First-principles data

| Formula | Symmetry | System | Functional | κ_lat,c (300 K, BTE, PBEsol) [W m⁻¹ K⁻¹] |
|---|---|---|---|---|
| Li4MgWN4 | Pmmn, #59 | temperature: 300 | DFT (PBEsol) | 7.34 |